DFT results

crystal	space group	method	result
orthorhombic Na2O7Se2	Fdd2, no. 43	GW (G0W0@r²SCAN)	theoretical electronic band gap 7.17 eV
monoclinic N4Y5	P21, no. 4	r2SCAN meta-GGA	volume per atom 16.6 Å³/atom
NiPtS2	Pmmm	r²SCAN+rVV10	ΔEf -0.48 eV per atom
tetragonal Co4Cr4Ga3	I4/mmm, no. 139	r2SCAN meta-GGA	largest site-resolved magnetic moment 2.29 μ_B; spontaneous magnetization 0.00 T; unsigned degree of spin polarisation at EF 0.00 %
monoclinic CuF7NaV	C2/c, no. 15	HSE06 hybrid DFT	average altermagnetic splitting ⟨ΔE⟩ from HSE06 0.054 eV
Fe2CuAl2	I4/mmm	r2SCAN meta-GGA	theoretical density 6.06 g/cm^3; formation energy ΔEcp relative to the most competing phases 17 meV/atom; cohesive energy (E_coh) 4.30 eV per atom; electronic DOS g(EF) 0.34 per eV per atom
Na2HfS3	C2/m	r²SCANh	theoretical electronic band gap 3.06 eV
Sr2CoPdO4	I4/mmm	HSE06 hybrid DFT	theoretical Eg (direct) 2.67 eV; theoretical density 6.13 g/cm^3